formula & symmetry & case & functional & result \\
\hline
LuCoNiAs2 & P4/nmm & fixed LaCoNiAs2 cell & PBEsol+DMFT & largest lasting moment of a d shell in the paramagnet 0.173 μB; largest instantaneous moment of a d shell 1.385 μB; mass enhancement of the quasiparticles 1.333 \\
TiFe6Ge6 & Immm & - & PBEsol+DMFT & largest lasting moment of a d shell in the paramagnet 1.229 μB; largest instantaneous moment of a d shell 2.042 μB; mass enhancement of the quasiparticles 2.792 \\
NbVBr6 & Fm-3m & pressurized to 2 GPa & PBEsol+DMFT & largest lasting moment of a d shell in the paramagnet 2.906 μB; largest instantaneous moment of a d shell 3.025 μB \\
Cu2C3S3 & P-1 & - & PBEsol+DMFT & largest lasting moment of a d shell in the paramagnet 0.032 μB; largest instantaneous moment of a d shell 0.465 μB; mass enhancement of the quasiparticles 1.007 \\
Ti5FeZn4 & P4/mmm & - & PBEsol+DMFT & largest lasting moment of a d shell in the paramagnet 0.363 μB; largest instantaneous moment of a d shell 1.758 μB; mass enhancement of the quasiparticles 1.342 \\
CrB-type manganese monoboride & - & - & PBEsol+DMFT & largest lasting moment of a d shell in the paramagnet 1.083 μB; largest instantaneous moment of a d shell 2.148 μB; mass enhancement of the quasiparticles 2.661 \\
Cr3PtAu4 & P2/m & - & PBEsol+DMFT & largest lasting moment of a d shell in the paramagnet 4.333 μB; largest instantaneous moment of a d shell 4.417 μB \\
MnAl (manganese aluminum) & P4/mmm & -2.25% [001] uniaxial strain & PBEsol+DMFT & largest lasting moment of a d shell in the paramagnet 2.214 μB; largest instantaneous moment of a d shell 2.727 μB \\
CoAuSn & I4/mmm & - & PBEsol+DMFT & largest lasting moment of a d shell in the paramagnet 0.485 μB; largest instantaneous moment of a d shell 1.478 μB; mass enhancement of the quasiparticles 1.703 \\
NiAg3 & P4/nmm & - & PBEsol+DMFT & largest lasting moment of a d shell in the paramagnet 0.342 μB; largest instantaneous moment of a d shell 1.016 μB; mass enhancement of the quasiparticles 1.993 \\
W2V2S5Te3 & Pm & -2.25% biaxial (100) strain at constant perpendicular cell length & PBEsol+DMFT & largest lasting moment of a d shell in the paramagnet 0.423 μB; largest instantaneous moment of a d shell 1.874 μB; mass enhancement of the quasiparticles 1.244 \\
Rb2LiCrH6 & P-3m1 & - & PBEsol+DMFT & largest lasting moment of a d shell in the paramagnet 3.285 μB; largest instantaneous moment of a d shell 3.462 μB \\
TiSn3S8 & P3m1 & - & PBEsol+DMFT & largest lasting moment of a d shell in the paramagnet 0.058 μB; largest instantaneous moment of a d shell 1.413 μB \\
rutile molybdenum(IV) oxide & P42/mnm & - & PBEsol+DMFT & largest lasting moment of a d shell in the paramagnet 1.625 μB; largest instantaneous moment of a d shell 2.121 μB \\
Sc2Mn4SiGeC2 & Amm2 & - & PBEsol+DMFT & largest lasting moment of a d shell in the paramagnet 1.058 μB; largest instantaneous moment of a d shell 2.178 μB; mass enhancement of the quasiparticles 2.333 \\
FeCuNi5 & Imm2 & - & PBEsol+DMFT & largest lasting moment of a d shell in the paramagnet 2.363 μB; largest instantaneous moment of a d shell 2.651 μB \\
BiVSe4 & C2/m & fixed BiTaSe4 cell & PBEsol+DMFT & largest lasting moment of a d shell in the paramagnet 0.706 μB; largest instantaneous moment of a d shell 1.918 μB; mass enhancement of the quasiparticles 1.291 \\
Ni3Se2 (nickel subselenide) & Cmcm & fixed Ni3S2 cell & PBEsol+DMFT & largest lasting moment of a d shell in the paramagnet 0.118 μB; largest instantaneous moment of a d shell 0.997 μB; mass enhancement of the quasiparticles 1.371 \\
wurtz-stannite Cu2MnSiSe4 & - & - & PBEsol+DMFT & largest lasting moment of a d shell in the paramagnet 4.774 μB; largest instantaneous moment of a d shell 4.798 μB \\
Cr2Ge4SeTe5 & C2/m & - & PBEsol+DMFT & largest lasting moment of a d shell in the paramagnet 4.191 μB; largest instantaneous moment of a d shell 4.296 μB \\
NbZn2Ge & P4/mmm & - & PBEsol+DMFT & largest lasting moment of a d shell in the paramagnet 0.115 μB; largest instantaneous moment of a d shell 1.728 μB; mass enhancement of the quasiparticles 1.076 \\
VCo6Ge & P4/mmm & -0.5% biaxial strain in the (001) plane & PBEsol+DMFT & largest lasting moment of a d shell in the paramagnet 0.830 μB; largest instantaneous moment of a d shell 1.846 μB; mass enhancement of the quasiparticles 1.774 \\
Cr8Co6PdPt & P2/m & - & PBEsol+DMFT & largest lasting moment of a d shell in the paramagnet 3.333 μB; largest instantaneous moment of a d shell 3.635 μB \\
γ′-TiCo3 & - & +0.8% [111] uniaxial strain & PBEsol+DMFT & largest lasting moment of a d shell in the paramagnet 0.337 μB; largest instantaneous moment of a d shell 1.616 μB; mass enhancement of the quasiparticles 1.643 \\